Calculated properties

[PBE+D4] InGaSeTe, atomically thin sheet, bilayer, parallel stacking, Se over Ga (remark: doubtful): conduction band minimum below the vacuum level = 3.8 eV
[rev-vdW-DF2] SiC in P-6m2 (remark: doubtful): harmonic mean of the directional hole effective masses = 0.728 m0 [expt.: SiC (4H, P63mc): hole mass = 1 m_e (density-of-states)]
[MACE-MPA-0 (machine-learned potential)] triclinic RuPtNi2Si2Ge2 in P1, triclinic, (2+2) SL: volume per atom = 14 Å^3/atom
[HSE06@PBE] trigonal InBN2 in P3m1, trigonal: calculated Eg = 1.8 eV
[PBEsol+D3(BJ)] BiSbTe3, sheet, two layers, parallel, Te over a deeper Te (remark: doubtful): conduction band minimum below the vacuum level = 4.3 eV
[DFT (LDA)] monoclinic Co4NiCu3 in P2, monoclinic: N(E) within ~0.4 eV of EF = 1.147 states/eV per atom, spin polarisation of the electronic states near the Fermi level = -64.96 %, largest local magnetic moment (spin contribution) = 1.574 Bohr magnetons
[DFT-PBEsol] hexagonal LiScSeS in P-6m2, hexagonal, (1+1) SL: density = 3.118 g cm⁻³, mean nearest-neighbour distance = 2.530 Å, unit-cell edge length a = 4.382 Å, cell parameter along the c axis = 5.219 Å, average nearest-neighbor distance around S (CN = 5) = 2.562 Å, average nearest-neighbor distance around Se (CN = 5) = 2.562 Å
[MACE-MPA-0 (machine-learned potential)] monoclinic Pb3CdTe2Se2 in P21/m, monoclinic, (2+2) SL: bulk modulus B = 38 GPa
[SCAN] hexagonal BaP2 in P6/mmm, hexagonal (remark: doubtful: it includes the strain energy of another functional's geometry): E_f = -0.7 eV/atom
[DFT-PBE] HgHfO3 in R-3c: volume per atom = 13 Å^3/atom
[DFT-PBE] monoclinic Ir2Cu3Ni3 in P2/c, monoclinic, (2+2) SL: N(E) within ~0.4 eV of EF = 1.194 states/eV per atom, spin polarisation of the electronic states near the Fermi level = -26.78 %, largest local magnetic moment (spin contribution) = 0.488 Bohr magnetons
[rVV10] GaSe, sheet, two layers, turned 180°, Se over a hollow: IP = 5.6 eV